Calculated properties

| Formula | System | Theory | Remark | ECoN(Li) | Largest Li displacement magnitude u_max from ideal positions [angstrom] | ⟨La–X⟩ bond length [angstrom] | Shortest La–X bond (X = any bonded atom) [angstrom] | ECoN(La) | Largest La displacement magnitude u_max from ideal positions [angstrom] |
|---|---|---|---|---|---|---|---|---|---|
| perovskite-phase SrTiO3 with 1 lanthanum and 1 lithium co-substituted for strontium in every 4 formula units | lowest arrangement found, stress-free, space group Cm | r2SCAN+rVV10 | not checked against measurements | 4.9 | 1.00 | 2.613 | 2.537 | 9.9 | 0.17 |